Computed values

formula; system; functional; remark; quadrupole coupling constant C_Q of ¹¹⁵In [MHz]; η (EFG)
amorphous InGaZnO4; "In atom (bonded to 6 O; 2.71 Å from the defect) at interstitial H (charge +1; as a hydroxyl; nearest metals In at 2.5 Å, In at 2.7 Å, In at 2.7 Å, Ga at 2.7 Å and Ga at 2.8 Å)"; r²SCAN; "such values missed their lab check, which had only other elements; a learned potential made the glass"; 103; 0.86